Simulation summary

Calculations on tetragonal Ni2PtZn (space group I4/mmm) with r²SCAN yield a magnetic moment per atom of 0.3 μB/atom.
Calculations on monoclinic RuHCl5 (space group C2/c) with r2SCAN+rVV10 yield a magnetic moment per atom of 0.0 μB/atom.